First-principles data

hydrogen loss from adsorbed SiH₃N(CH₃)₂ (SiH₃N(CH₃)₂* → SiH₂N(CH₃)₂* + H*) on the Si-terminated C54-TiSi₂(111) slab carrying 3.7 preadsorbed N(CH₃)₂/nm², slab area 1.36 × 10⁻¹⁴ cm² per cell by rev-vdW-DF2 (remark: the layer rearranges into a higher form than its reference, and a lower one may exist) -> Si-H separation at the saddle point for the dissociating bond 2.05 Å, ν‡ (magnitude of the imaginary frequency, fixed slab) 462 cm-1, net adsorbate charge at the transition state from Bader analysis -0.95 e, E_ZPE(TS) − E_ZPE(IS) -0.05 eV
As substituting for Ga near the interface between Al₂O₃ and As-terminated In₀.₅Ga₀.₅As(001), d = 5.4 Å from interface 2 into In₀.₅Ga₀.₅As, bottom As-terminated (001) face of In₀.₅Ga₀.₅As facing Al₂O₃, 4-fold As coordination by TASK (remark: one site in one model; not converged with the cell's size; the same calculation in HSE06 missed its lab check) -> effective correlation energy U_eff at charge state -1 -0.23 eV
wurtzite GaN [P6₃mc], cadmium-iron pair (Cd_Ga–Fe_Ga), charge -1, spin 5/2, about Cs symmetry, nucleus: Ga with 4 N at 1.94 to 1.95 Å, 3.17 Å from the atom with the most spin, mean of 2 alike, the lower in isotropic coupling's size of 2 such by PBEsol on HSE06 geometries (remark: the isotropic part lacks core polarization) -> gallium-69 contact hyperfine constant 9.50 MHz, axial hyperfine coupling constant b of ⁶⁹Ga (with A∥ = a + 2b) 1.03 MHz
c-In₂O₃, gallium-nitrogen pair (Ga_In–N_O), charge +2, spin 1/2, on the In site with 6 O at a mean 2.19 Å, about C1 symmetry, nucleus: Ga with 4 O at 1.91 to 2.05 Å and 1 N at 1.92 Å, part of the defect, 1.92 Å from the atom with the most spin by hybrid DFT (HSE06) (remark: the isotropic part lacks core polarization) -> smallest-magnitude principal value of the ⁶⁹Ga hyperfine tensor -93.9 MHz, ⁶⁹Ga principal hyperfine coupling constant (second largest in magnitude) -102 MHz, ⁶⁹Ga A-tensor eigenvalue of largest magnitude -104 MHz